Simulation summary

Crystal  Symmetry  Theory  Remark  Electron band mass [m0]  experimental value
TaCuO3  R-3c  HSE06 with spin-orbit coupling where it matters, over all directions  -  0.62  -
InCa2PN4  Pmn21  DFT-r2SCAN  -  0.30  -
cadmium metagermanate ilmenite  R-3  r²SCAN, without spin-orbit coupling, over all directions  -  0.23  -
BeZnO2  I-42d  HSE06 with spin-orbit coupling where it matters, over all directions  -  0.40  -
lead zirconate titanate 50/50  I4mm  HSE06 with spin-orbit coupling where it matters, over all directions  -  0.37  -
orthorhombic ZnGeN2  Pna21  HSE06 with spin-orbit coupling where it matters, over all directions  -  0.23  -
dizinc stannate  P4122  r²SCAN+rVV10  -  0.25  Zn2SnO4 (Fd-3m): electron mass = 0.23 m_e
HfTeO5  P21/c  r²SCAN, without spin-orbit coupling, over all directions  -  0.84  -
PbAs2O6  P-31m  r²SCAN+rVV10  -  0.39  -
Ruddlesden–Popper Zr2Ba3O7  -  r²SCAN, without spin-orbit coupling, over all directions  -  0.57  -
strontium tellurite  P21/m  HSE06 with spin-orbit coupling where it matters, over all directions  -  1.62  -
AlPrTeO6  P-31c  HSE06 with spin-orbit coupling where it matters, over all directions  without spin-orbit coupling  0.56  -